GdAgS2 (space group P41212) | r2SCAN meta-GGA | zz component of the Ag electric-field-gradient tensor in its principal axis system: -12.8 ×10²¹ V/m² | silver electric field gradient (EFG) asymmetry parameter: 0.60 | zz component of the Gd electric-field-gradient tensor in its principal axis system: -2.40 ×10²¹ V/m² | gadolinium electric field gradient (EFG) asymmetry parameter: 0.50 | magnitude of C_Q(Gd): 73.6 MHz | Gd NQR frequency ν_NQR (highest line): 38.3 MHz